First-principles data

| formula | symmetry | system | method | remark | γ<sub>surf</sub> [J/m^2] |
|---|---|---|---|---|---|
| PtOs<sub>3</sub>CaSb<sub>12</sub> | R-3 | (11-20) surface | r²SCAN | may be polar | 1.1 |
| MgSi<sub>5</sub>P<sub>2</sub> | P-4m2 | (001) surface | r2SCAN+rVV10 | - | 1.3 |
| CoReSm | Imma | (301) surface | r²SCAN | - | 1.8 |
| LiScAu | Cmcm | (130) surface | r2SCAN+rVV10 | - | 1.3 |
| SnInCa | P6<sub>3</sub>mc | (10-12) surface | r²SCAN | - | 0.5 |
| PdSrO<sub>3</sub> | Pnma | (011) surface | r2SCAN+rVV10 | may be polar | 1.7 |
| SnSe | P2<sub>1</sub>3 | (210) surface | r²SCAN | - | 0.2 |
| Sc<sub>4</sub>Ge<sub>2</sub>O<sub>4</sub>Te | I4/mmm | (001) surface | r²SCAN | - | 0.5 |
| Hf<sub>5</sub>MgN<sub>6</sub> | C2/m | (131) surface | r²SCAN | - | 1.6 |
| TaHfSr<sub>2</sub>O<sub>6</sub> | P2<sub>1</sub>/c | (100) surface | r2SCAN+rVV10 | - | 1.5 |
| Na2MoO4 | Fd-3m | (100) surface | r²SCAN | may be polar | 1.4 |
| BiMgBaH | P4/nmm | (101) surface | r²SCAN | - | 0.5 |
| TeSe<sub>2</sub>O<sub>6</sub> | Pa-3 | (100) surface | r2SCAN+rVV10 | perhaps lowered by a distortion | 0.1 |
| Hf<sub>3</sub>Mg<sub>2</sub>O<sub>8</sub> | P4<sub>3</sub>32 | (110) surface | r²SCAN | - | 1.4 |
| PdGeTe | P2<sub>1</sub>3 | (210) surface | r2SCAN+rVV10 | - | 1.0 |
| PtMgTeO<sub>6</sub> | P321 | (03-31) surface | r²SCAN | may be polar | 1.6 |